compound	symmetry	case	theory	remark	result
Ti3ZnCo2 intermetallic	P4/mmm, #123	-	r²SCAN	-	N(E) within ~0.2 eV of EF 0.988 states/eV per atom; Voigt–Reuss–Hill shear modulus 50.94 GPa; VRH Young's modulus 138.5 GPa; elastic stiffness c11 213.8 GPa; elastic stiffness c12 148.5 GPa; elastic stiffness c13 140.0 GPa
barium cadmium bismuth hydride BaCdBiH	P3m1, #156	-	GGA-PBEsol	-	ΔEf -0.57 eV per atom
In5N3P2	R-3m, #166	-	PET-OMat-S (machine-learned potential)	-	ΔEf 0.28 eV per atom
SrIrCuZn intermetallic	R3m, #160	ε_[1-100] = -1.5%, uniaxial	GGA-PBEsol	without LO-TO splitting	highest optical phonon frequency at Γ 257 1/cm
sodium tantalum arsenide NaTaAs2	I-42d, #122	-	GGA-PBEsol	doubtful	static εr 20.6
HfZrZn intermetallic	P63/mmc, #194	-	HSE	-	calculated bandgap 0.00 eV
Ta2V2CN	P-3m1, #164	-	PET-MAD-S 1.6 (machine-learned potential)	-	elastic stiffness c44 26.01 GPa; VRH Poisson's ratio 0.363; longitudinal sound speed in the polycrystalline material 5.229 km/s; transverse wave speed cT in a polycrystalline solid 2.427 km/s; elastic-constant Debye temperature TD 353.7 K
CdRh2Al intermetallic	Fm-3m, #225	in the CdRh2In lattice	PET-OMAD-S (machine-learned potential)	without LO-TO splitting	highest optical phonon frequency at Γ 211 1/cm
Sn2Si3Ge3	Pm	+2% uniaxial strain along [001], other dimensions held	GFN1-xTB (tight binding)	without LO-TO splitting	highest optical phonon frequency at Γ 354 1/cm
In2AlPSb2	I-4m2, #119	-	DFT-LDA	-	elastic stiffness c33 83.15 GPa; elastic stiffness c44 36.67 GPa; VRH Poisson's ratio 0.284; empirical-model Hv 4.292 GPa; longitudinal sound speed in the polycrystalline material 4.322 km/s; transverse wave speed cT in a polycrystalline solid 2.373 km/s
cadmium indium aluminum telluride CdInAlTe4	I-4, #82	in the ZnInAlTe4 lattice	HSE	without LO-TO splitting	highest optical phonon frequency at Γ 328 1/cm
KAgAl2S4	I-42m	-	AK13	-	mean electronic dielectric constant ε∞ 3.794; static refractive index n(0) averaged over directions 1.948; refractive index difference ne − no 0.064
InGa4P3As2	I-4m2	-	HSE	-	bulk elastic modulus 77 GPa
WSbO4	Pnc2, #30	-	OFR2	-	calculated bandgap 0.00 eV
zirconium gold arsenide Zr2AuAs4	P-4m2, #115	-	PET-OMat-S (machine-learned potential)	-	Voigt–Reuss–Hill shear modulus 42.48 GPa; VRH Young's modulus 112.5 GPa; elastic stiffness c11 161.5 GPa; elastic stiffness c12 95.69 GPa; elastic stiffness c13 77.37 GPa; elastic stiffness c33 142.6 GPa
In2B2PSb3	R3m	-	DFT-LDA	-	V/N 22.8 Å³ per atom